Computed values

formula  method  remark  nearest-neighbour distance to Ir at the saddle point for the most facile hop [Å]  adatom height at the transition state of the easiest hop, relative to the clean surface's outermost atom [Å]  net Bader charge at the saddle point of the lowest-energy hopping path [e]  unsigned Hirshfeld spin moment of the adatom in the transition state for the easiest hop [μ_B]
Ni adatom on Ir(111)  r2SCAN+rVV10  functionals disagree on its spin  2.36  1.90  0.36  0.99
single Rh adatom on 2 ML pseudomorphic Ir/Rh(111)  DFT-PBEsol  the added element's arrangement is assumed  2.42  1.98  0.09  0.00